{"compound": "a single Ni adatom on Ag(111) under 1.5% of biaxial compression", "method": "transition-state theory on PBEsol with r2SCAN+rVV10's prefactor", "remark": "not checked against measurements; only a scale, as the barrier is under 3 kT", "hopping rate per path in the easiest direction at 25 °C [s⁻¹]": 1.5e+11, "hopping rate per path in the easiest direction at 100 °C [s⁻¹]": 2.5e+11, "hopping rate per path in the easiest direction at 250 °C [s⁻¹]": 4.5e+11, "hopping rate per path in the easiest direction at 400 °C [s⁻¹]": 6.4e+11}
{"compound": "a single Si adatom on Nb(100)", "method": "transition-state theory on PBEsol with r2SCAN+rVV10's prefactor", "remark": "the same calculation in r2SCAN+rVV10 missed its lab check on barriers", "hopping rate per path in the easiest direction at 25 °C [s⁻¹]": 5.7e-19, "hopping rate per path in the easiest direction at 100 °C [s⁻¹]": 1e-12, "hopping rate per path in the easiest direction at 250 °C [s⁻¹]": 1.4e-05, "hopping rate per path in the easiest direction at 400 °C [s⁻¹]": 0.13}
{"compound": "isolated Co adatom on Pt(100)", "method": "transition-state theory on PBEsol with r2SCAN+rVV10's prefactor", "remark": "the same calculation in r2SCAN+rVV10 missed its lab check on barriers", "hopping rate per path in the easiest direction at 25 °C [s⁻¹]": 8.4e-08, "hopping rate per path in the easiest direction at 100 °C [s⁻¹]": 0.00078, "hopping rate per path in the easiest direction at 250 °C [s⁻¹]": 26, "hopping rate per path in the easiest direction at 400 °C [s⁻¹]": 8400}
{"compound": "a single Ge adatom on Mo(100)", "method": "transition-state theory on PBEsol", "remark": "the same calculation in r2SCAN+rVV10 missed its lab check on barriers", "hopping rate per path in the easiest direction at 25 °C [s⁻¹]": 1.2e-17, "hopping rate per path in the easiest direction at 100 °C [s⁻¹]": 1.1e-11, "hopping rate per path in the easiest direction at 250 °C [s⁻¹]": 6.7e-05, "hopping rate per path in the easiest direction at 400 °C [s⁻¹]": 0.39}
{"compound": "adsorbed In monomer on ML 1T-ZrS2", "method": "transition-state theory on r2SCAN+rVV10", "remark": "this method missed its lab check on barriers; may depend on the cell and k-mesh; only a scale, as the barrier is under 3 kT", "hopping rate per path in the easiest direction at 250 °C [s⁻¹]": 8.5e+10, "hopping rate per path in the easiest direction at 400 °C [s⁻¹]": 1.5e+11}
{"compound": "a single Ag adatom on 4H-SiC(0001), with one H on each top Si atom", "method": "transition-state theory on PBEsol with r2SCAN+rVV10's prefactor", "remark": "the same calculation in r2SCAN+rVV10 missed its lab check on barriers; only a scale, as the barrier is under 3 kT", "hopping rate per path in the easiest direction at 25 °C [s⁻¹]": 8.1e+10, "hopping rate per path in the easiest direction at 100 °C [s⁻¹]": 1.2e+11, "hopping rate per path in the easiest direction at 250 °C [s⁻¹]": 1.7e+11, "hopping rate per path in the easiest direction at 400 °C [s⁻¹]": 2.2e+11}
{"compound": "a single Ir adatom on monolayer WS2", "method": "transition-state theory on PBEsol with r2SCAN+rVV10's prefactor", "remark": "the same calculation in r2SCAN+rVV10 missed its lab check on barriers", "hopping rate per path in the easiest direction at 25 °C [s⁻¹]": 1.2e-11, "hopping rate per path in the easiest direction at 100 °C [s⁻¹]": 7.8e-07, "hopping rate per path in the easiest direction at 250 °C [s⁻¹]": 0.24, "hopping rate per path in the easiest direction at 400 °C [s⁻¹]": 260}
{"compound": "a single Si adatom on Ru(10-10)", "method": "transition-state theory on PBEsol", "remark": "the same calculation in r2SCAN+rVV10 missed its lab check on barriers", "hopping rate per path in the easiest direction at 25 °C [s⁻¹]": 820, "hopping rate per path in the easiest direction at 100 °C [s⁻¹]": 82000, "hopping rate per path in the easiest direction at 250 °C [s⁻¹]": 1.6e+07, "hopping rate per path in the easiest direction at 400 °C [s⁻¹]": 2.9e+08}
{"compound": "isolated Na adatom on Cu(110)", "method": "transition-state theory on r2SCAN+rVV10", "remark": "this method missed its lab check on barriers; only a scale, as the barrier is under 3 kT", "hopping rate per path in the easiest direction at 25 °C [s⁻¹]": 2.5e+11, "hopping rate per path in the easiest direction at 100 °C [s⁻¹]": 3.6e+11, "hopping rate per path in the easiest direction at 250 °C [s⁻¹]": 5.5e+11, "hopping rate per path in the easiest direction at 400 °C [s⁻¹]": 6.9e+11}
{"compound": "Co₁ on H-passivated diamond(111) (one H per top C atom)", "method": "transition-state theory on rev-vdW-DF2", "remark": "the same calculation in r2SCAN+rVV10 missed its lab check on barriers; it may desorb before it hops; it has partly or wholly broken a bond of the surface; the prefactor is assumed, and may be tenfold off", "hopping rate per path in the easiest direction at 25 °C [s⁻¹]": 1.2e-06, "hopping rate per path in the easiest direction at 100 °C [s⁻¹]": 0.0084, "hopping rate per path in the easiest direction at 250 °C [s⁻¹]": 230, "hopping rate per path in the easiest direction at 400 °C [s⁻¹]": 71000}
{"compound": "adsorbed H monomer on ML 1T-SnS2", "method": "transition-state theory on r2SCAN+rVV10", "remark": "this method missed its lab check on barriers; may depend on the cell and k-mesh", "hopping rate per path in the easiest direction at 25 °C [s⁻¹]": 2.7e+07, "hopping rate per path in the easiest direction at 100 °C [s⁻¹]": 3.4e+08, "hopping rate per path in the easiest direction at 250 °C [s⁻¹]": 6.3e+09, "hopping rate per path in the easiest direction at 400 °C [s⁻¹]": 3.3e+10}
{"compound": "lone Na ad-atom directly on MgO(100), with no layer in between", "method": "transition-state theory on HSE06//r2SCAN+rVV10 with r2SCAN+rVV10's prefactor", "remark": "the same calculation in r2SCAN+rVV10 missed its lab check on barriers; only a scale, as the barrier is under 3 kT", "hopping rate per path in the easiest direction at 250 °C [s⁻¹]": 3.6e+11, "hopping rate per path in the easiest direction at 400 °C [s⁻¹]": 6.6e+11}
{"compound": "isolated Nb adatom on Rh(111)", "method": "transition-state theory on RPBE with PBEsol's prefactor", "remark": "the same calculation in r2SCAN+rVV10 missed its lab check on barriers", "hopping rate per path in the easiest direction at 25 °C [s⁻¹]": 2.2e+06, "hopping rate per path in the easiest direction at 100 °C [s⁻¹]": 3.7e+07, "hopping rate per path in the easiest direction at 250 °C [s⁻¹]": 9.3e+08, "hopping rate per path in the easiest direction at 400 °C [s⁻¹]": 5.6e+09}
{"compound": "isolated Ti adatom on Al(111) under 1.5% biaxial tensile strain", "method": "transition-state theory on r2SCAN+rVV10", "remark": "not checked against measurements", "hopping rate per path in the easiest direction at 25 °C [s⁻¹]": 4.7e+09, "hopping rate per path in the easiest direction at 100 °C [s⁻¹]": 1.7e+10, "hopping rate per path in the easiest direction at 250 °C [s⁻¹]": 7.7e+10}
{"compound": "homoepitaxial Au adatom on Au(111) under 3% biaxial tensile strain", "method": "transition-state theory on RPBE with r2SCAN+rVV10's prefactor", "remark": "not checked against measurements; only a scale, as the barrier is under 3 kT", "hopping rate per path in the easiest direction at 400 °C [s⁻¹]": 1.4e+11}
{"compound": "S/wurtzite ZnO(10-10) (single adatom, bare surface)", "method": "transition-state theory on rev-vdW-DF2 with r2SCAN+rVV10's prefactor", "remark": "the same calculation in r2SCAN+rVV10 missed its lab check on barriers; assumes that the spin changes freely along the path", "hopping rate per path in the easiest direction at 25 °C [s⁻¹]": 4.9e-09, "hopping rate per path in the easiest direction at 100 °C [s⁻¹]": 0.00010, "hopping rate per path in the easiest direction at 250 °C [s⁻¹]": 8.6, "hopping rate per path in the easiest direction at 400 °C [s⁻¹]": 4700}
{"compound": "lone Au ad-atom directly on NiAl(110), with no layer in between", "method": "transition-state theory on RPBE with r2SCAN+rVV10's prefactor", "remark": "the same calculation in r2SCAN+rVV10 missed its lab check on barriers", "hopping rate per path in the easiest direction at 25 °C [s⁻¹]": 1.3e+08, "hopping rate per path in the easiest direction at 100 °C [s⁻¹]": 7.9e+08, "hopping rate per path in the easiest direction at 250 °C [s⁻¹]": 6.5e+09, "hopping rate per path in the easiest direction at 400 °C [s⁻¹]": 2.1e+10}
{"compound": "adsorbed Re monomer on ML 1T-HfS2", "method": "transition-state theory on r2SCAN+rVV10", "remark": "this method missed its lab check on barriers; may depend on the cell and k-mesh; the prefactor is assumed, and may be tenfold off", "hopping rate per path in the easiest direction at 25 °C [s⁻¹]": 2.5, "hopping rate per path in the easiest direction at 100 °C [s⁻¹]": 980, "hopping rate per path in the easiest direction at 250 °C [s⁻¹]": 950000, "hopping rate per path in the easiest direction at 400 °C [s⁻¹]": 4.6e+07}
{"compound": "isolated B adatom on the clean, Ti-terminated TiN(111) surface", "method": "transition-state theory on rev-vdW-DF2", "remark": "the same calculation in r2SCAN+rVV10 missed its lab check on barriers; the program warned about an electronic state", "hopping rate per path in the easiest direction at 25 °C [s⁻¹]": 0.69, "hopping rate per path in the easiest direction at 100 °C [s⁻¹]": 310, "hopping rate per path in the easiest direction at 250 °C [s⁻¹]": 340000, "hopping rate per path in the easiest direction at 400 °C [s⁻¹]": 1.7e+07}